Calculated properties

* hydroxylated monoclinic HfO2(001), with 7.6 bridging OH per nm², then modified (added HCl: 5.7 per nm²), recoil ejection of Cl from the surface, kick along the outward normal to the Cl atom, which has no covalent bonds to the surface and is outermost, 1.06 nm² cell at 0 K, one trajectory after a recoil of 5.597 eV: r2SCAN molecular dynamics E_kin,⊥ of the Cl atom at 10.3 fs 5.10 eV, E_kin,⊥ of the Cl atom at 19.3 fs 4.40 eV, E_kin,⊥ of the Cl atom at 29.8 fs 3.69 eV, E_kin,⊥ of the Cl atom at 41.8 fs 3.08 eV, E_kin,⊥ of the Cl atom at 55.3 fs 2.63 eV